LAK on r2SCAN geometries predicts that a Zn atom (neighbours O at 1.90, 1.91 and 1.96 Å; H at 1.71 Å; nearest metal Zn at 2.88 Å; 1.71 Å from the defect) at an O vacancy holding one H (charge -1; as H on metal; the missing O was bonded to 3 In and 2 Zn; nearest metals In at 1.8 Å, Zn at 2.1 Å, In at 2.3 Å, In at 2.8 Å and Zn at 2.9 Å) in amorphous In-Zn oxide (In:Zn = 1:2) (remark: such values missed their lab check; a learned potential made the glass; it may ionize in a larger cell; metals trap two of the electrons, and in HSE06 such forms are almost never as stable as charge +1) has a ⁶⁷Zn quadrupole coupling C_Q (eQV_zz/h) of 14.5 MHz and an asymmetry parameter η of the electric field gradient tensor of 0.56.
LAK on r2SCAN geometries gives a Zn atom (with a share of the trapped electrons; neighbours O at 2.03, 2.06 and 2.07 Å; nearest metal Ga at 2.56 Å; 1.42 Å from the defect) at an O vacancy (charge 0; the missing O was bonded to 1 Ga and 3 Zn; nearest metals Zn at 1.4 Å, Ga at 1.6 Å, Zn at 2.4 Å, Zn at 2.6 Å and Zn at 3.3 Å) in amorphous 1:3:6 indium-gallium-zinc oxide (remark: such values missed their lab check; a learned potential made the glass; includes a lasting rearrangement of the glass; the sign means little, as η is near 1) a ⁶⁷Zn quadrupole coupling C_Q (eQV_zz/h) of 13.1 MHz and an asymmetry parameter η of the electric field gradient tensor of 0.90.